First-principles data

DFT (PBE) run on zircon-type hafnium orthosilicate(110) slab, 4.7-Å-thick slab finished: computed minimum direct band gap = 4.006 eV
rev-vdW-DF2 run on ordered In₀.₅Ga₀.₅Se in P3m1 finished: V/N = 27.3 Å3/atom
DFT (PBE) run on Cd2Hg2S3Se in R3m, Al substituting for Hg (next to 3 S and 1 Se), 1 in 8 finished: energy of substitution = -1.43 eV
r2SCAN meta-GGA run on ordered Ga₀.₅Al₀.₅P(112̄0) slab in P3m1, 9.6-Å-thick slab finished: electron affinity = 3.83 eV
r2SCAN meta-GGA run on NbSiAs in P4/nmm, In dopant on a Si site (In_{Si}), 1 of 8 replaced finished: unit cell dimension a = 3.538 Å, unit-cell parameter c = 7.958 Å, average nearest-neighbor distance at the 8-coordinate dopant site = 2.672 Å, volumetric strain based on volume per atom = 2.584 %
DFT (PBE) run on fluorite strontium difluoride(110) slab, 6.0-Å-thick slab finished: surface energy σ = 0.70 J/m² [lab value: SrF2 (fluorite, Fm-3m): surface energy 0.42 J/m² (controlled cleavage)]
r2SCAN meta-GGA run on zirconium oxide(100) slab in P4₂/nmc, 7.2-Å-thick slab finished: valence band maximum below the vacuum level = 6.15 eV
PBE+D3(BJ) run on TiSnSe₄ in P3̄m1, neutral Ti vacancy (V_{Ti}), supercell size: 24 atoms finished: electronic density of states near the Fermi level (within about 0.4 eV) = 0.316 states/eV per atom
HSE06@PBE run on Sb2Te3 in Pnma, sheet, 1 layer (remark: doubtful) finished: computed E_gap = 1.20 eV [lab value: Sb2Te3 (phase not stated): band gap 0.3 eV (approximate value, p-type)]
DFT (PBEsol) run on TaMnFe₄ in P6₃mc finished: formation enthalpy = -0.12 eV per atom
DFT-LDA run on BiSbTe3 in R3m finished: computed minimum direct band gap = 0.203 eV
DFT (PBEsol) run on cobalt disilicide, (111)-oriented film, thickness of about 12 Å, with substitution of the outermost Si by W finished: E_vac − EF = 4.35 eV
DFT (PBEsol) run on TiPtSe₂Te₂, Sb dopant on a Te site (Sb_{Te}) (next to 3 Ti) in a sheet, 1 of 8 replaced finished: electronic density of states near the Fermi level (within about 0.4 eV) = 0.394 states/eV per atom
DFT (PBEsol) run on lithia in R3̄m, with +1.6% equibiaxial strain applied parallel to (111) finished: unit cell dimension a = 3.294 Å, unit-cell parameter c = 7.874 Å
DFT (PBEsol) run on ordered Ba₁.₅Ca₁.₅Hg₂ in Amm2 finished: V/N = 35.2 Å3/atom
DFT-LDA run on Co₁₀Ag₃Pd in Pm (remark: doubtful: it includes the strain energy of another functional's geometry) finished: formation enthalpy = 0.33 eV per atom